trigonal SrBa2Sb2 (space group P-3m1, #164), point defect Bi(Sb), on 1 of 12 sublattice sites by HSE06 → calculated widest gap near the Fermi level 0.782 eV, calculated gap between filled and empty levels 0.782 eV
monoclinic Ti2HfMg3N6(010) slab (space group C2/m, #12), slab thickness = 13.8 Å by LDA → electron affinity 4.11 eV
rocksalt magnesium selenide, point defect Si(Se), on 1 of 27 sublattice sites by HSE06 (remark: doubtful) → calculated widest gap near the Fermi level 0.478 eV, calculated gap between filled and empty levels 0.478 eV; vs lab value: undoped MgSe (zinc blende, F-43m): band gap 4.05 eV (300 K)
tetragonal InTaO4 (indium orthotantalate) (space group I4_1md, #109) by RS-DDH → calculated widest gap near the Fermi level 4.600 eV, calculated gap between filled and empty levels 4.600 eV
Zr2Ti2Se5Te3 (space group P1), Bi substituting for Te (site 2 of 3), 1 in 9 by optB88-vdW (remark: doubtful: it includes the strain energy of another functional's geometry) → substitution energy 1.52 eV
monoclinic Pt4Sr2Si3 (space group C2, #5) by HSE06 → density of states within about 0.4 eV of the Fermi level 0.436 states/eV per atom
Mg2Au9Ag (space group P4/mmm), Cd substituting for Mg, 1 in 4 by r²SCAN+rVV10 → substitution energy 0.93 eV
orthorhombic MoNa5NO4 (space group Cmcm, #63) by B3PW91 → calculated widest gap near the Fermi level 4.404 eV, calculated gap between filled and empty levels 4.404 eV
rocksalt gallium monotelluride, point defect Bi(Ga), on 1 of 27 sublattice sites by MACE-MPA-0 (machine-learned potential) → substitution energy 0.20 eV
cubic InScFr2Cl6 (space group Fm-3m, #225) by PET-MAD-S 1.6 (machine-learned potential) → shear modulus (Hill average) 7.93 GPa, Young's modulus (Hill average) 21.11 GPa, elastic constant C11 45.16 GPa, elastic constant C12 8.81 GPa, elastic constant C44 4.20 GPa, Poisson's ratio (Hill average) 0.332
PtPdAgAl (space group P4mm) by r2SCAN → density of states within about 0.4 eV of the Fermi level 0.255 states/eV per atom
orthorhombic WHf5 (space group Cmmm, #65) by HISS → calculated band gap 0.00 eV